First-principles data

With r2SCAN+rVV10, we obtain for CuScO2(11-20) on ZnSe(100) a work of separation W_sep of 0.975 J/m2, a shortest interfacial contact distance of 1.98 angstrom and an interface dipole barrier of -1.29 eV.
Calculations on BaMg2As2(0001) on MgAl2C2(0001) with r2SCAN+rVV10 yield a work of separation W_sep of 0.828 J/m2, a shortest interfacial contact distance of 2.40 angstrom and an interface dipole barrier of -0.197 eV.
With r2SCAN+rVV10, we obtain for F-43m SiC(111)A on P63mc GaN(0001)B, fit 3 a work of separation W_sep of 7.05 J/m2, a shortest interfacial contact distance of 1.82 angstrom and an interface dipole barrier of 1.09 eV.
Calculations on Lu2WO6(001) on YAlO3(100) with r2SCAN+rVV10 yield a work of separation W_sep of 2.20 J/m2, a shortest interfacial contact distance of 1.94 angstrom and an interface dipole barrier of 0.562 eV.